First-principles data

a-HfO2 with a surface OH coverage of 6.7 per nm², reaction C2F3O2* + H2O → CF3COOH + OH* at a full inhibitor layer of CF3COOH (bound by CF3COOH + OH* → C2O2F3* + H2O; 4.2 per nm²), 1.19 nm² cell, gas at 10 Pa
functional: transition-state theory on ωB97M-V//r2SCAN+rVV10
remark: r2SCAN+rVV10 missed its lab check on layers' densities and losses; a higher saddle may lie on the way; an upper limit; one patch of a glass that a learned potential made; the loss may only thin the layer
log10 of net reaction events per site per second at 150 °C, disregarding competing reactions: -9.5
log10 of net reaction events per site per second at 250 °C, disregarding competing reactions: -4.7
log10 of net reaction events per site per second at 350 °C, disregarding competing reactions: -3.2
log10 of net reaction events per site per second at 450 °C, disregarding competing reactions: -2.6